{"formula": "Sr2CoO4", "sg": "I4/mmm", "xc": "r²SCAN+U, harmonic", "lowest optical phonon frequency at Γ from r2SCAN+U (negative if imaginary) [cm^-1]": 124, "max. phonon frequency at q = 0 (r2SCAN+U, without NAC) [cm^-1]": 541, "wavenumber of the softest cell-doubling mode from r²SCAN+U (negative when imaginary) [cm^-1]": -266, "imaginary soft-mode frequency from r2SCAN with a Hubbard U correction (most negative value, 0 if none) [cm^-1]": -266, "maximum phonon frequency (r2SCAN+U) [cm^-1]": 584}